Simulation summary

At the DFT (r2SCAN) level, monoclinic Ca<sub>3</sub>MgPAsI<sub>2</sub> (No. 6) shows a hole effective mass m<sub>h</sub>* harmonically averaged over directions of 0.644 m0, a Hill-averaged shear modulus G<sub>H</sub> of 20.17 GPa, an E<sub>Hill</sub> of 50.08 GPa, a maximum zone-centre vibrational frequency of the computational cell of 300.3 1/cm, a ΔE<sub>mix</sub> vs. P2/m Ca<sub>4</sub>PAsI<sub>2</sub> and P2/m Mg<sub>4</sub>PAsI<sub>2</sub> of -20.22 meV atom⁻¹ and a Poisson's ratio (Hill) of 0.242. At the rVV10 level, LiScBr4 (P2/m) (remark: doubtful) shows a hole effective mass m<sub>h</sub>* harmonically averaged over directions of 0.978 m0. At the HLE17 level, cubic strontium hexafluoroplumbate (No. 225) (remark: doubtful) shows a hole effective mass m<sub>h</sub>* harmonically averaged over directions of 8.036 m0. According to MS-PBEl, tetragonal MgZn<sub>4</sub>O<sub>5</sub> (No. 119) has a hole effective mass m<sub>h</sub>* harmonically averaged over directions of 0.688 m0. According to DFT-PBEsol, tetragonal CSi<sub>9</sub> (No. 82) has a hole effective mass m<sub>h</sub>* harmonically averaged over directions of 0.351 m0, a Hill-averaged shear modulus G<sub>H</sub> of 72.17 GPa, an E<sub>Hill</sub> of 177.4 GPa, an elastic stiffness coefficient c<sub>11</sub> of 190.3 GPa and an elastic stiffness coefficient c<sub>12</sub> of 60.34 GPa. According to DFT-PBEsol, cubic Cs<sub>2</sub>SCl<sub>6</sub> (No. 225) has a hole effective mass m<sub>h</sub>* harmonically averaged over directions of 2.438 m0, a Hill-averaged shear modulus G<sub>H</sub> of 6.60 GPa, an E<sub>Hill</sub> of 16.69 GPa, an elastic stiffness coefficient c<sub>11</sub> of 18.85 GPa and an elastic stiffness coefficient c<sub>12</sub> of 8.37 GPa. According to r²SCAN+D3(BJ), orthorhombic NbVO<sub>5</sub> (No. 31) has a hole effective mass m<sub>h</sub>* harmonically averaged over directions of 2.144 m0 and a maximum zone-centre vibrational frequency of the computational cell of 996.2 1/cm. According to DFT-PBEsol, tetragonal NaLiGa<sub>2</sub>Se<sub>4</sub> (No. 82) has a hole effective mass m<sub>h</sub>* harmonically averaged over directions of 0.496 m0, a Hill-averaged shear modulus G<sub>H</sub> of 11.47 GPa, an E<sub>Hill</sub> of 30.93 GPa, an elastic stiffness coefficient c<sub>11</sub> of 57.46 GPa and an elastic stiffness coefficient c<sub>12</sub> of 24.99 GPa. At the vdW-DF3-opt1 level, tetragonal CsMg<sub>4</sub>Bi<sub>3</sub> (No. 123) shows a hole effective mass m<sub>h</sub>* harmonically averaged over directions of 0.156 m0. At the DFT (LDA) level, BiSc2NaO6 (R3) (remark: doubtful) shows a hole effective mass m<sub>h</sub>* harmonically averaged over directions of 5.015 m0. According to DFT-PBEsol, rhombohedral Mg<sub>3</sub>ZnSe<sub>4</sub> (No. 166) has a hole effective mass m<sub>h</sub>* harmonically averaged over directions of 0.563 m0, a Hill-averaged shear modulus G<sub>H</sub> of 41.07 GPa, an E<sub>Hill</sub> of 102.8 GPa, an elastic stiffness coefficient c<sub>11</sub> of 124.2 GPa and an elastic stiffness coefficient c<sub>12</sub> of 43.50 GPa. According to DFT-PBEsol, tetragonal Li<sub>2</sub>Ca<sub>2</sub>AsP (No. 115) (remark: doubtful) has a hole effective mass m<sub>h</sub>* harmonically averaged over directions of 1.972 m0. At the DFT (LDA) level, Mg3HgO4 (C2/m) shows a hole effective mass m<sub>h</sub>* harmonically averaged over directions of 1.205 m0. According to r²SCAN+D3(BJ), orthorhombic AuNCO (No. 63) (remark: doubtful) has a hole effective mass m<sub>h</sub>* harmonically averaged over directions of 0.490 m0. At the DFT-PBEsol level, trigonal Mg<sub>4</sub>SnSiO<sub>8</sub> (No. 156) shows a hole effective mass m<sub>h</sub>* harmonically averaged over directions of 3.351 m0, a Hill-averaged shear modulus G<sub>H</sub> of 38.80 GPa, an E<sub>Hill</sub> of 103.8 GPa, an elastic stiffness coefficient c<sub>11</sub> of 145.9 GPa and an elastic stiffness coefficient c<sub>12</sub> of 78.02 GPa. According to LDA+U, orthorhombic Cu<sub>2</sub>MnTiS<sub>2</sub>Se<sub>2</sub> (No. 42) (remark: not the ground state) has a hole effective mass m<sub>h</sub>* harmonically averaged over directions of 1.034 m0 and a largest local magnetic moment (spin contribution) of 4.475 Bohr magnetons. According to DFT (r2SCAN), monoclinic Zn<sub>6</sub>S<sub>5</sub>Te (No. 8) has a hole effective mass m<sub>h</sub>* harmonically averaged over directions of 0.352 m0. At the DFT (LDA) level, tetragonal Al<sub>6</sub>PAs<sub>5</sub> (No. 115) shows a hole effective mass m<sub>h</sub>* harmonically averaged over directions of 0.245 m0. According to r²SCAN+D3(BJ)-ATM, Ca2VI6 (P-31m) (remark: doubtful) has a hole effective mass m<sub>h</sub>* harmonically averaged over directions of 3.120 m0. According to DFT-PBEsol, monoclinic Li<sub>2</sub>Al<sub>2</sub>Se<sub>3</sub>Te (No. 5) has a hole effective mass m<sub>h</sub>* harmonically averaged over directions of 0.527 m0, a Hill-averaged shear modulus G<sub>H</sub> of 15.81 GPa, an E<sub>Hill</sub> of 41.42 GPa, a Poisson's ratio (Hill) of 0.310 and a polycrystalline longitudinal sound velocity of 3.951 km/s. According to DFT (r2SCAN), orthorhombic RbCuZnSe<sub>2</sub> (No. 67) (remark: doubtful) has a hole effective mass m<sub>h</sub>* harmonically averaged over directions of 1.280 m0. At the DFT (r2SCAN) level, monoclinic Cs<sub>2</sub>RbInI<sub>4</sub> (No. 10) (remark: doubtful) shows a hole effective mass m<sub>h</sub>* harmonically averaged over directions of 1.525 m0. At the mTASK level, BaScTe2F (P4/mmm) shows a hole effective mass m<sub>h</sub>* harmonically averaged over directions of 0.382 m0. At the mTASK level, orthorhombic Y<sub>2</sub>SSe<sub>2</sub> (No. 71) shows a hole effective mass m<sub>h</sub>* harmonically averaged over directions of 0.540 m0. According to HLE17, K2ThSnS4 (P2/m) (remark: doubtful) has a hole effective mass m<sub>h</sub>* harmonically averaged over directions of 0.911 m0. At the DFT (LDA) level, rhombohedral Ag<sub>3</sub>CuS<sub>2</sub> (No. 166) shows a hole effective mass m<sub>h</sub>* harmonically averaged over directions of 0.424 m0, an elastic stiffness coefficient c<sub>11</sub> of 82.85 GPa, an elastic stiffness coefficient c<sub>12</sub> of 90.91 GPa, an elastic stiffness coefficient c<sub>13</sub> of 45.71 GPa and an elastic stiffness coefficient c<sub>33</sub> of 65.35 GPa. At the DFT-PBEsol level, Cs3LiBr4 (Pm-3m) (remark: doubtful) shows a hole effective mass m<sub>h</sub>* harmonically averaged over directions of 1.357 m0. According to DFT-PBEsol, rhombohedral SrReF<sub>6</sub> (No. 148) (remark: doubtful) has a hole effective mass m<sub>h</sub>* harmonically averaged over directions of 8.647 m0. At the DFT-PBEsol level, orthorhombic SrCaCdAsP (No. 36) shows a hole effective mass m<sub>h</sub>* harmonically averaged over directions of 0.327 m0, a Hill-averaged shear modulus G<sub>H</sub> of 33.44 GPa, an E<sub>Hill</sub> of 81.92 GPa, a maximum zone-centre vibrational frequency of the computational cell of 273.6 1/cm, a Poisson's ratio (Hill) of 0.225 and a polycrystalline longitudinal sound velocity of 4.513 km/s. At the MS2 level, monoclinic NaY<sub>2</sub>AgSe<sub>4</sub> (No. 10) (remark: doubtful) shows a hole effective mass m<sub>h</sub>* harmonically averaged over directions of 0.604 m0. At the DFT (r2SCAN) level, cubic Ca<sub>2</sub>RuH<sub>6</sub> (No. 225) (fixed Sr<sub>2</sub>RuH<sub>6</sub> cell) (remark: doubtful) shows a hole effective mass m<sub>h</sub>* harmonically averaged over directions of 8.814 m0. At the TPSS level, tetragonal Ra<sub>4</sub>SrO<sub>5</sub> (No. 87) shows a hole effective mass m<sub>h</sub>* harmonically averaged over directions of 0.926 m0.